Computed values

DFT-r2SCAN predicts that CuAs (space group P6_3/mmc) has a nearest neighbours (Cu–Cu) of 2.48 Å and a nearest neighbours (Cu–As) of 2.54 Å.
r2SCAN+U gives ZnCr2O4 (space group Fd-3m) a nearest neighbours (Zn–O) of 1.96 Å and a nearest neighbours (Cr–O) of 1.99 Å.
DFT-r2SCAN gives Ti2WGa2 (space group P4/mbm) a nearest neighbours (Ga–Ga) of 2.43 Å, a nearest neighbours (Ti–Ga) of 2.53 Å and a nearest neighbours (W–Ga) of 2.66 Å.
r2SCAN+rVV10 gives CsHgNbCl6 (space group P312) a nearest neighbours (Nb–Cl) of 2.37 Å, a nearest neighbours (Hg–Cl) of 3.29 Å and a nearest neighbours (Cs–Cl) of 3.43 Å.
DFT-r2SCAN gives TlTa(PO4)2 (space group C2/m) a nearest neighbours (P–O) of 1.48 Å, a nearest neighbours (Ta–O) of 1.94 Å and a nearest neighbours (Tl–O) of 2.98 Å.
DFT-r2SCAN predicts that AuZn3 (space group P6_3/mmc) has a nearest neighbours (Zn–Zn) of 2.73 Å and a nearest neighbours (Au–Zn) of 2.74 Å.
r2SCAN+rVV10 gives Ag3RuCl7 (space group Cm) a nearest neighbours (Ru–Cl) of 2.32 Å and a nearest neighbours (Ag–Cl) of 2.53 Å.
r2SCAN+U predicts that Li6CuB4O10 (space group P-1) has a nearest neighbours (B–O) of 1.34 Å, a nearest neighbours (Li–O) of 1.89 Å and a nearest neighbours (Cu–O) of 1.95 Å.
DFT-r2SCAN predicts that Sr3Mn2N4 (space group Pnna) has a nearest neighbours (Mn–N) of 1.82 Å and a nearest neighbours (Sr–N) of 2.54 Å.
DFT-r2SCAN predicts that Hf3Ga (space group Cmcm) has a nearest neighbours (Hf–Ga) of 2.81 Å.
DFT-r2SCAN predicts that VO2F (space group P1) has a nearest neighbours (V–O) of 1.59 Å and a nearest neighbours (V–F) of 1.85 Å.
r2SCAN+rVV10 predicts that Cr2SeSBr2 (space group Pmm2) has a nearest neighbours (Cr–S) of 2.41 Å, a nearest neighbours (Cr–Se) of 2.47 Å and a nearest neighbours (Cr–Br) of 2.51 Å.
r2SCAN+rVV10 gives ordered LaSb0.5P0.5 (space group R-3m) a nearest neighbours (La–P) of 3.06 Å and a nearest neighbours (La–Sb) of 3.23 Å.
DFT-r2SCAN predicts that NdMg5Ni (space group Cmcm) has a nearest neighbours (Mg–Ni) of 2.65 Å, a nearest neighbours (Nd–Ni) of 2.79 Å and a nearest neighbours (Mg–Mg) of 2.97 Å.
r2SCAN+rVV10 predicts that RbUOS2 (space group P21/m) has a nearest neighbours (U–O) of 1.84 Å, a nearest neighbours (U–S) of 2.67 Å and a nearest neighbours (Rb–O) of 2.80 Å.
r2SCAN+U gives RbIn2PuI6 (space group R3) a nearest neighbours (Pu–I) of 3.11 Å, a nearest neighbours (In–I) of 3.44 Å and a nearest neighbours (Rb–I) of 3.61 Å.
DFT-r2SCAN gives Ca3PuN4 (space group C2/m) a nearest neighbours (Pu–N) of 1.97 Å and a nearest neighbours (Ca–N) of 2.42 Å.
DFT-r2SCAN predicts that SrCa2S3 (space group Immm) has a nearest neighbours (Ca–S) of 2.84 Å and a nearest neighbours (Sr–S) of 2.92 Å.
DFT-r2SCAN gives HfIrPdZn (space group F-43m) a nearest neighbours (Hf–Ir) of 2.73 Å, a nearest neighbours (Hf–Pd) of 2.73 Å and a nearest neighbours (Ir–Zn) of 2.73 Å.
r2SCAN+rVV10 gives MnThBr (space group P-3m1) a nearest neighbours (Mn–Mn) of 2.43 Å, a nearest neighbours (Mn–Th) of 3.04 Å and a nearest neighbours (Th–Br) of 3.13 Å.
r2SCAN+rVV10 predicts that BaCa2CdS4 (space group Cmcm) has a nearest neighbours (Cd–S) of 2.48 Å, a nearest neighbours (Ca–S) of 2.76 Å and a nearest neighbours (Ba–S) of 3.13 Å.
DFT-r2SCAN predicts that Sc2Cr4Cu3C3 (space group C2/c) has a nearest neighbours (Cr–C) of 1.93 Å, a nearest neighbours (Sc–C) of 2.28 Å and a nearest neighbours (Cu–Cu) of 2.55 Å.
DFT-r2SCAN gives type-II clathrate CsNa2Ge17 a nearest neighbours (Ge–Ge) of 2.49 Å, a nearest neighbours (Na–Ge) of 3.37 Å and a nearest neighbours (Cs–Ge) of 4.16 Å.
DFT-r2SCAN gives NiZn2 (space group Cmcm) a nearest neighbours (Ni–Zn) of 2.54 Å and a nearest neighbours (Zn–Zn) of 2.55 Å.